First-principles data

Task: estimate the HSE06 result for an Al atom (bonded to 3 O at 1.77 to 1.89 Å and 1 N at 1.83 Å; 0.4 Å into the amorphous Al2O3 from the interface) in a stack of a-Al₂O₃/a-Si₃N₄ stack (remark: one small model of the interface).
Answer: ground-state intrinsic atomic orbital (IAO) charge on the aluminum atom 1.25 e